First-principles data

According to a learned potential, quasi-harmonic to first order, on a structure that the potential relaxed and DFT didn't, Mg$_2$Pd$_5$HgTl$_2$ in No. 166 has an α$_L$ (directional avg., 300 K, ML potential) of 16.6 ppm/°C, a MLIP-predicted mode-averaged Gruneisen parameter at T = 300 K of 2.59, a thermal pressure coefficient αK_T at 300 K (MLIP) of 6.18 MPa/K, a MLIP-predicted coefficient of thermal expansion α$_a$ at 300 K of 15.1 ppm/°C, a MLIP-predicted axial thermal expansion coefficient α$_b$ at 300 K of 15.1 ppm/°C and an α$_c$ (300 K, MLIP) of 19.7 ppm/°C. At the Boltzmann equation in PET-MAD, on a structure that the potential relaxed and DFT didn't level, LaSeI in P21/c (temperature: 300) shows a relative coherence contribution to the lattice thermal conductivity at 300 K (BTE, machine-learned potential) of 12 %, a relative weight of the four-phonon channel in the scattering of phonons that carry heat, from MLIP-based Boltzmann transport at 300 K of 8 % and a phonon mean free path at 50% cumulative lattice thermal conductivity at 300 K (BTE, machine-learning potential) of 9.9 nm. According to vdW-DF-cx, NbSe2Br2 in C2/m has a magnetic moment of 0.00 μB per atom. According to r2SCAN, Ba2BiPtO6 in Fm-3m has a cell volume per atom of 15.1 A^3/atom. According to PBEsol, Li$_2$Zn$_3$Mo$_4$N$_8$ in No. 166 has a heat of formation of -0.52 eV atom⁻¹. At the HSE06 level, Pb$_2$P$_2$S$_6$ in No. 14 shows a calculated minimum direct band gap of 3.10 eV and a calculated band gap in the presence of spin-orbit coupling of 2.61 eV. In experiments on Pb2P2S6 (P21/c), the band gap is 2.57 eV and the band gap is 2.46 eV (monoclinic). At the r2SCAN level, PtGaAl in No. 216 shows an integrated solar absorptance A$_{sol}$ of an optically flat surface of 19 %, a quasi-static Q$_{LSPR}$ (−ε$_1$/ε$_2$) at 532 nm of 2.92, a reflectivity at 532 nm of 82 % and a light transmittance τ$_v$ of a layer of thickness 10 nm under daylight illumination of 54 %. At the an independent-particle absorption spectrum (r2SCAN+rVV10, shifted to HSE06's gap) level, InTe in No. 160 shows a Δn at 589 nm of 0.079, a refractive index at 589 nm of 3.48 and a calculated blueshift of the optical absorption onset from the electronic band gap of 0.25 eV. At the r2SCAN level, ScZr$_3$Fe$_8$ in No. 160 shows a calculated band gap of 0.00 eV. At the r2SCAN level, NaAu in No. 221 shows a magnetic moment of 0.00 μB per atom. According to r2SCAN, SeO$_2$ in No. 40 has a heat of formation of -0.69 eV atom⁻¹. As measured, SeO2 (P42/mbc) has a formation enthalpy of -230 kJ/mol, or -0.795 eV/atom (298 K). At the r2SCAN+rVV10 level, β-TeI in No. 12 shows a calculated density of 5.39 g/cm^3, an energy relative to the most stable decomposition products of 7 meV per atom and a cohesive energy per atom of 2.06 eV atom⁻¹. In experiments on it, the density is 5.56 g/cm³ (β, single crystal).